HSE06 run on Ra2CuCl6 [P21/c] finished: magnitude of the largest Cu magnetic moment within atomic spheres = 0.67 Bohr magnetons
HSE06 run on CuPdO3 [Cmmm] finished: magnitude of the largest Cu magnetic moment within atomic spheres = 0.77 Bohr magnetons
HSE06 run on ordered Na1.5Li0.5MoO3 [P-1] finished: magnitude of the largest Mo magnetic moment within atomic spheres = 1.03 Bohr magnetons
HSE06 run on CuAl2Si2O7F2 [Pnma] finished: magnitude of the largest Cu magnetic moment within atomic spheres = 0.77 Bohr magnetons
HSE06 run on TlCuCoCl6 [P1] finished: magnitude of the largest Co magnetic moment within atomic spheres = 2.67 Bohr magnetons, magnitude of the largest Cu magnetic moment within atomic spheres = 0.65 Bohr magnetons
HSE06 run on In3UI2Cl6 [C2/m] finished: magnitude of the largest U magnetic moment within atomic spheres = 2.66 Bohr magnetons
HSE06 run on Mg2MnTaO6 [P21/m] finished: magnitude of the largest Mn magnetic moment within atomic spheres = 3.35 Bohr magnetons
HSE06 run on β-sodium titanium pyrophosphate finished: magnitude of the largest Ti magnetic moment within atomic spheres = 0.72 Bohr magnetons